crystal & space group & case & method & remark & result \\
\hline
ferroelectric orthorhombic hafnium(IV) oxide & - & scandium–silicon complex (Sc$_\text{Hf}$–Si$_\text{Hf}$), charge 0, spin 1/2, about C1 symmetry, nucleus: O with 1 Si at 1.77 Å, 1 Sc at 2.57 Å and 1 Hf at 2.65 Å, with the most spin & HSE & a lower, rearranged state exists; the electron may be partly the host's own & isotropic part of the ¹⁷O hyperfine tensor -50.9 MHz; anisotropic ¹⁷O hyperfine coupling constant b (A∥ = a + 2b) -121 MHz; C$_{Q}$(¹⁷O) -12.2 MHz; nuclear quadrupole coupling asymmetry η 0.68; Voronoi atomic spin population ρ 0.785 electrons; N$_{s}$↑ − N$_{s}$↓ in the atom's PAW sphere 0.012 electrons \\
gas-phase ion-pair formation e⁻ + CrO2(OH)(OtBu) → CrO2(OtBu)⁺ + OH⁻ + e⁻ & - & - & B2GP-PLYP-D3(BJ)//ωB97X-D3(BJ) & not checked against measurements & 0 K thermochemical threshold energy 10.79 eV \\
Si(100)-(2×1), with one H on each dimer atom & - & C atom (in C6H18N3V; bonded to 3 H and N; one of 6 alike) of the adsorbed product of the step Si-H* + V(NMe2)4 → Si-V(NMe2)3* + HNMe2, coverage 0.85 per nm² & r2SCAN on r2SCAN+rVV10 geometries & the product may have lower forms & atoms-in-molecules (AIM) charge on C in the ground state 0.43 e; final-state Bader charge of C, including the core-hole charge -0.74 e; number of electrons gained by the adsorbate on core-hole formation from Bader analysis, which overestimates the charge transfer 0.23; highest minus lowest initial-state C 1s core-level shift (CLS) among like atoms 0.13 eV \\
IrAl(110)/FE-HfO$_{2}$(001) (Pca2_1)/IrAl(110) junction at zero bias (short circuit) & - & t$_{FE}$ = 8 cation layers, IrAl (CsCl type) strained to the FE, abrupt interfaces, single domain, P referenced to Fm-3m fluorite & PBEsol on r2SCAN+rVV10 geometries & not checked against measurements; sensitive to the k-mesh & E$_{z}$ in the film (+z along the out-of-plane polarization) 1.6 MV/cm \\
α-cristobalite SiO$_{2}$(101) surface with 4.9 single silanol groups per nm² & - & C atom (in C5H14OSbSiTe; bonded to 3 H and Si; one of 3 alike) of the adsorbed product of the step O-Sb(OEt)2* + Te(SiMe3)2 → O-Sb(OEt)(Te(SiMe3))* + SiMe3(OEt) (earlier: Sb(OEt)3 binds at O-H and loses OEt as EtOH), surface coverage 0.61 nm⁻² & r2SCAN ΔSCF on r2SCAN+rVV10 geometries & not checked against measurements; the product may have lower forms; less sure, as electrons probably drifted into a level that the hole pulls down & core-level C 1s binding-energy shift (relative to C bonded to 3 H and Si in gaseous Te(SiMe3)2) -0.02 eV; final-state (screening) part of the C 1s shift (relative to C bonded to 3 H and Si in gaseous Te(SiMe3)2) -0.51 eV \\
hydroxylated α-Al2O3(0001), with 15.3 bridging OH per nm² & - & reaction O-H* + (O)2ZrCl2* → (O)3ZrCl* + HCl (later ligand exchange; following O-H* + ZrCl4 → O-ZrCl3* + HCl and then O-H* + O-ZrCl3* → (O)2ZrCl2* + HCl; the grafted Zr is bonded to two O and one OH of the surface), 1.37 nm² cell & r2SCAN+rVV10 & not checked against measurements; other bonds change too & reaction energy including product desorption 1.59 eV \\
titanium diboride & P6/mmm & vacancy-mediated hafnium diffusion, on the Ti sublattice, in a pair with one Ti vacancy & PBEsol on r2SCAN geometries & the same calculation in r2SCAN missed its lab check; may not be converged with the cell's size & activation energy for diffusion with a frozen-in vacancy concentration 6.68 eV \\
SiCl$_{2}$(ads) → SiCl(ads) + Cl(ads) on CoSi$_{2}$(111) (Si termination, O precoverage 10.8 nm⁻²) & - & 1.12 nm² of surface per periodic cell & optB88-vdW//rev-vdW-DF2 & the same calculation in rev-vdW-DF2 missed its lab check on clean surfaces' barriers; the layer has a lower arrangement that the search missed; the surface itself rearranges; the layer rearranges into a lower form than its reference; may include a further rebuilding of the surface; only an estimate, as no saddle converged & transition-state energy referenced to the vapor-phase reactant -1.43 eV; transition-state energy relative to that on the clean surface, both referenced to the gas phase 0.03 eV \\
a-GaZnO (Ga:Zn = 2:1) & - & O atom (neighbours Ga at 1.86 Å (which has 4 O), Ga at 1.87 Å (4 O), Ga at 1.92 Å (4 O); 3.98 Å from the defect) at an O vacancy holding one H (charge +1; as H on metal; the missing O was bonded to 2 Ga and 1 Zn; nearest metals Ga at 1.7 Å, Zn at 2.0 Å, Ga at 2.5 Å, Zn at 2.9 Å and Ga at 3.1 Å) & LAK ΔSCF on r2SCAN geometries & not checked against measurements; a learned potential made the glass; includes a lasting rearrangement of the glass; without the cell's charged background, about 0.2 eV higher per unit of positive charge & XPS chemical shift ΔE$_{b}$ of the O 1s level relative to its mean in the defect-free film 0.44 eV \\
carbon & Fd$\bar{3}$m & beryllium–oxygen complex (Be$_\text{C}$–O$_\text{C}$), charge -1, spin 1/2, about Cs symmetry, nucleus: Be with 1 O at 1.62 Å and 3 C at 1.64 to 1.65 Å, part of the defect, 2.75 Å from the atom with the most spin & HSE & - & isotropic hyperfine coupling constant for ⁹Be -0.16 MHz; axial hyperfine constant (A∥ − a$_{iso}$)/2 of the ⁹Be nucleus -0.53 MHz; e²qQ/h (⁹Be) 1.74 MHz; nuclear quadrupole coupling asymmetry η 0.05; Voronoi atomic spin population ρ 0.002 electrons \\
germanium & Fd$\bar{3}$m & He interstitial at the 30° Shockley partial dislocation, Burgers vector 1/6⟨112⟩, line along ⟨110⟩, glide plane (111), core structure: glide set, with its core atoms paired along the line, one defect per 16.1 Å of line & r²SCAN & - & nearest-neighbour distance of He in the bulk, charge state 0 2.51 angstrom; Löwdin atomic charge on He in the bulk (q = 0) 0.05 e; relaxation volume Ω$_{rel}$ in the bulk for charge state 0 4.7 Å^3 \\
an O vacancy in amorphous In-Si-Zn oxide (In:Si:Zn = 3:1:2) & - & - & HSE06 (relaxed in HSE06) & a learned potential made the glass; not checked against measurements; the RPA puts such levels lower in energy; leaves out sites that trap nothing; some of its traps are shallow in r2SCAN, and may ionise in a larger cell & standard deviation of the (+2/0) charge transition level over sites 0.51 eV; SD of the (+2/0) CTL over sites, with any downhill hop taken in both charge states 0.42 eV; σ of ε(+2/0) over sites, both charges on the same site 0.57 eV \\
layered hexagonal (held flat) GaN with Zn on 25% of the cation sites and Ge on 25% of the cation sites & - & stress-free, one quasi-random Ga24Zn12Ge12N48 cell & GGA-PBEsol & the same calculation in HSE06 missed its lab check & calculated VBM–CBM gap (counting any defect levels) 0.35 eV \\
(0001) surface of LaF$_{3}$ & - & ligand transfer F* + CF3COOH → CF3COO* + HF, which hands CF3COO to a top La atom (originally bonded to 9 F), simulation cell with a 1.33 nm² cross-section parallel to the surface & HSE06-D3(BJ)//r2SCAN+rVV10 & r2SCAN+rVV10 missed its lab check on barriers; a lower path may exist; the barrier may be largely the molecule's release from another site; the saddle covers only part of the step; the saddle may be that of another motion & activation energy E$_{a}$, referenced to the adsorbed state 0.49 eV; transition-state energy relative to the separated reactants -0.52 eV; reverse barrier from the adsorbed products 0.36 eV; effective activation energy E$_{a}$,eff (largest uphill climb from any state to a later one, desorption included) 0.75 eV \\
amorphous multicomponent oxide with In, Ga and Zn cations in a mole ratio of 1:4:1 & - & O atom (bonded to 2 In and 1 Ga; 3.12 Å from the defect) at an O vacancy (charge +2; the missing O was bonded to 2 Ga and 2 Zn; nearest metals Ga at 2.0 Å, Zn at 2.4 Å, Ga at 2.8 Å, Zn at 2.9 Å and Zn at 3.3 Å) & LAK on r2SCAN geometries & such values missed their lab check; a learned potential made the glass & ¹⁷O QCC (C_Q) 5.21 MHz \\
V_O near the interface of SiO$_{2}$ on Si$_{0.75}$Ge$_{0.25}$(001), Si$_{0.75}$Ge$_{0.25}$ lattice-matched in plane to Si & - & 5.7 Å into the amorphous SiO2 from interface 1, total charge 0, reaction: Si-Si + HCl → Si-Cl + H-Si & HSE06 + transition-state theory with a kT/h prefactor & one path at one site in one model; an end point may not be fully relaxed; may include a change elsewhere in the stack; more than one step, with one saddle converged; the reactants have a lower arrangement; not checked against measurements & log10 of the forward rate constant (s⁻¹) from the ZPE-corrected barrier at 125 °C -3.8; log10 of the forward rate constant (s⁻¹) from the ZPE-corrected barrier at 400 °C 3.3 \\
an extra Li atom in amorphous Ru70Ta30 & - & relaxed from the largest voids, mean over sites & r²SCAN & this method missed its lab check; a learned potential made the glass; single hops understate the barrier to diffusion & migration barrier of the lowest-energy single hop, relative to its starting site 1.19 eV \\
non-crystalline InGaZnO$_{4}$ formed by cooling at 3 kelvin per picosecond & - & O atom (bonded to 1 In, 2 Ga and 1 Zn; 3.79 Å from the defect) at an O vacancy with one H 3.4 Å away (charge -1; as H on metal; the missing O was bonded to 2 Ga and 2 Zn; the metals nearest to the vacant site are Zn at 1.3 Å, Zn at 1.6 Å, Ga at 2.3 Å, In at 2.8 Å and Ga at 3.2 Å) & LAK on r2SCAN geometries & such values missed their lab check; a learned potential made the glass; it may ionize in a larger cell; metals trap two of the electrons, and in HSE06 such forms are almost never as stable as charge +1; the sign means little, as η is near 1 & ¹⁷O QCC (C_Q) -2.87 MHz \\
wurtzite aluminium nitride & P6$_{3}$mc & beryllium replacing aluminum (Be$_\text{Al}$), charge 0, spin 1/2, about C3v symmetry, nucleus: Al with 4 N at 1.89 to 1.90 Å, 2.83 Å from the atom with the most spin & HSE & the isotropic part lacks core polarization & ²⁷Al principal hyperfine constant A$_{ii}$ (smallest in magnitude) 5.72 MHz; principal ²⁷Al hyperfine coupling of second-largest magnitude 5.72 MHz; largest-magnitude principal component of A(²⁷Al) 6.89 MHz \\
a-InGaO (In:Ga = 1:2) & - & O atom (bonded to 2 In and 2 Ga; 2.23 Å from the defect) at an O vacancy holding one H (charge -1; as H on metal; the missing O was bonded to 1 In and 3 Ga; nearest metals Ga at 1.4 Å, Ga at 2.0 Å, Ga at 2.3 Å, In at 3.1 Å and Ga at 3.3 Å) & LAK on r2SCAN geometries & such values missed their lab check; a learned potential made the glass; metals trap two of the electrons, and in HSE06 such forms are almost never as stable as charge +1 & ¹⁷O QCC (C_Q) 2.99 MHz \\
4H-carborundum & - & beryllium–fluorine complex (Be$_\text{Si}$–F$_\text{C}$), 4H polytype, charge 0, spin 1/2, on the hexagonal site of Si and the quasi-cubic site of C, about C1 symmetry, nucleus: Si with 4 C at 1.88 to 1.89 Å, 2.91 Å from the atom with the most spin & HSE & this charge is never the stable one & Voronoi atomic spin population ρ 0.024 electrons; N$_{s}$↑ − N$_{s}$↓ in the atom's PAW sphere 0.004 electrons; spin-up minus spin-down p occupation in the atom's PAW sphere 0.004 electrons; atomic d spin population ρ$_{d}$ (PAW sphere) 0.006 electrons \\
a-InZnO (In:Zn = 5:1) & - & O atom (bonded to 3 In; to 3 In and 1 Zn without the defect; 1.53 Å from the defect) at interstitial H (charge +1; as a hydroxyl; nearest metals Zn at 2.5 Å, Zn at 2.5 Å, In at 2.7 Å, In at 2.7 Å and In at 2.8 Å) & HSE06 on r2SCAN geometries & such values missed their lab check; a learned potential made the glass & ¹⁷O QCC (C_Q) 2.82 MHz \\
zirconium(IV) carbide & Fm$\bar{3}$m & rhodium replacing carbon (Rh$_\text{C}$) & optB86b-vdW on r2SCAN geometries & not checked against measurements & solution energy of Rh relative to bulk Rh and diamond 4.36 eV \\
amorphous multicomponent oxide with In, Ga and Zn cations in a mole ratio of 2:1:2 & - & O atom (bonded to 2 In and 1 Ga; 3.02 Å from the defect) at an O vacancy holding one H (charge -1; as H on metal; the missing O was bonded to 1 In, 1 Ga and 1 Zn; nearest metals Ga at 1.8 Å, Zn at 1.9 Å, Zn at 2.5 Å, In at 2.7 Å and Ga at 3.6 Å) & HSE06 on r2SCAN geometries & such values missed their lab check; a learned potential made the glass; it may ionize in a larger cell; metals trap two of the electrons, and in HSE06 such forms are almost never as stable as charge +1 & ¹⁷O QCC (C_Q) 5.60 MHz \\